DFT results

amorphous HfO$_2$/amorphous InGaZn$_4$O$_7$ heterostructure, Hf atom (bonded to 6 O at 1.92 to 2.41 Å; 2.5 Å from the defect's centre; 0.6 Å into the amorphous HfO2 from the interface) at an O vacancy with added NH (charge +6; 1.6 Å into the amorphous InGaZn4O7 from the interface) in a stack by PBEsol ΔSCF on HSE06 geometries (remark: atoms' shifts narrowly missed their lab check; one small model of the interface; includes a wider rearrangement of the stack; an unsure alignment; atoms move off their sites; the passivant doesn't stay bonded at the defect; the frozen core made Hf's shifts 21% too large in test molecules) => ΔBE (Hf 4f, same atom, with defect minus without) 0.34 eV, Hf 4f ΔBE, initial-state part (with defect minus without, same atom) 0.30 eV, final-state contribution to the Hf 4f core-level shift relative to the same atom without the defect 0.04 eV
amorphous HfO$_2$/amorphous InGa$_3$Zn$_2$O$_8$ heterostructure, Hf atom (bonded to 6 O at 2.04 to 2.21 Å; 4.6 Å from the defect's centre; 0.1 Å into the amorphous InGa3Zn2O8 from the interface) at an O vacancy with added N (charge +5; 0.3 Å into the amorphous InGa3Zn2O8 from the interface) in a stack by r2SCAN ΔSCF on HSE06 geometries (remark: atoms' shifts narrowly missed their lab check; one small model of the interface; includes a wider rearrangement of the stack; atoms move off their sites; the frozen core made Hf's shifts 21% too large in test molecules; includes this model's interface dipole) => Hf 4f BE shift (reference: mean peak position inside the amorphous HfO$_2$, defect absent) 0.62 eV
monoclinic HfO$_2$(001)/amorphous SiO$_2$ stack, Hf atom (bonded to 6 O at 2.02 to 2.81 Å; 3.1 Å from the defect's centre; 1.1 Å into the monoclinic HfO2 from the interface) at an O vacancy (charge -2; 3.4 Å into the monoclinic HfO2 from the interface) in a stack by PBEsol ΔSCF on HSE06 geometries (remark: atoms' shifts narrowly missed their lab check; one small model of the interface; the frozen core made Hf's shifts 21% too large in test molecules) => E$_B$(Hf 4f) − mean E$_B$(Hf 4f, interior of defect-free monoclinic HfO$_2$) -1.24 eV, Hf 4f ΔBE, initial-state part (ref. mean line inside defect-free m-HfO$_2$) -0.62 eV, final-state term of ΔE$_B$(Hf 4f) relative to the mean E$_B$ inside defect-free monoclinic HfO$_2$ -0.62 eV
a-HfO$_2$/1L-WSe$_2$ heterostructure, Hf atom (bonded to 1 H at 1.89 Å and 5 O at 2.04 to 2.12 Å; bonded to the added H; 5.4 Å into the amorphous HfO2 from the interface) at interstitial H (charge -1; 6.6 Å into the amorphous HfO2 from the interface) in a stack by r2SCAN ΔSCF on HSE06+D3(BJ) geometries (remark: atoms' shifts narrowly missed their lab check; one small model of the interface; includes a wider rearrangement of the stack; the frozen core made Hf's shifts 21% too large in test molecules) => Hf 4f BE shift (reference: mean peak position inside the amorphous HfO$_2$, defect absent) -0.35 eV